According to r2SCAN, the Mössbauer signal from 193Ir nuclei in NiIr₅ in Pmmn has a mean isomer shift against Ir metal of 0.25 mm/s.
According to r2SCAN+rVV10, C₉H₁₂N₆OS in P1̄ has an electron density of states mass of 3.0 m_e, an effective density of conduction states at 300 K of 1.3e+20 per cm³, a distance to the next conduction band of 0.20 eV, a hole mass of 5.6 m_e, a hole density of states mass of 6.1 m_e and an effective density of valence states at 300 K of 3.8e+20 per cm³.
According to r2SCAN, LaMg₆Ni₆ in Immm has a formation energy of -0.1 eV/atom.
According to r2SCAN+rVV10, C₁₈H₁₅ClN₂O₂ in P1̄ has a hole mass (at 7° from the normal to the bc plane) of 3.1 m_e and a hole mass (at 6° from [011]) of 10 m_e.